Simulation summary

Compound, Symmetry, Functional, Work of adhesion to Mg(0001) by r2SCAN+rVV10 [J/m²], Wetting ratio with Mg(0001) by r2SCAN+rVV10
KY3ThCoNi2C9, Pmn21, r²SCAN+rVV10, 0.42, 0.29